{"formula": "Tl2In3GaI6", "sg": "C2/m", "xc": "r2SCAN+rVV10", "calculated bandgap energy [eV]": 1.58}
{"formula": "SrBi(BO3)2", "sg": "C2/c", "xc": "HSE06 hybrid DFT", "calculated bandgap energy [eV]": 0.00}
{"formula": "TlBaSBr", "sg": "R3m", "xc": "HSE06 hybrid DFT", "calculated bandgap energy [eV]": 3.42}
{"formula": "NiFeSe2", "sg": "P-4m2", "xc": "HSE06 hybrid DFT", "calculated bandgap energy [eV]": 1.03}
{"formula": "CaIn2SnCl6", "sg": "R3", "xc": "HSE06 hybrid DFT", "calculated bandgap energy [eV]": 3.68}
{"formula": "Ce3N4", "sg": "R-3m", "xc": "HSE06 hybrid DFT", "calculated bandgap energy [eV]": 2.07}
{"formula": "DyMnB4", "sg": "Pbam", "xc": "r2SCAN meta-GGA", "remark": "4f levels left out", "calculated bandgap energy [eV]": 0.00}
{"formula": "Bi2MnSbO8", "sg": "Cmmm", "xc": "HSE06 hybrid DFT", "calculated bandgap energy [eV]": 0.00}
{"formula": "RbCuWS4", "sg": "P2_1/m", "xc": "r2SCAN+rVV10", "calculated bandgap energy [eV]": 1.57}
{"formula": "Tl2NpW3O12", "sg": "R-3m", "xc": "HSE06 hybrid DFT", "calculated bandgap energy [eV]": 2.25}
{"formula": "BaSr2In6O12", "sg": "P-6", "xc": "r2SCAN meta-GGA", "calculated bandgap energy [eV]": 2.59}
{"formula": "TlBi(CO3)2", "sg": "C2/c", "xc": "HSE06 hybrid DFT", "calculated bandgap energy [eV]": 5.06}
{"formula": "C10H8Cl2MnN2", "sg": "Pban", "xc": "HSE06 hybrid DFT", "calculated bandgap energy [eV]": 2.79}
{"formula": "AlAs3O9", "sg": "Cc", "xc": "HSE06 hybrid DFT", "calculated bandgap energy [eV]": 4.94}
{"formula": "LiBePO4", "sg": "R3", "xc": "r2SCAN meta-GGA", "calculated bandgap energy [eV]": 7.07}
{"formula": "AgNi2IrO6", "sg": "R3", "xc": "HSE06 hybrid DFT", "calculated bandgap energy [eV]": 0.00}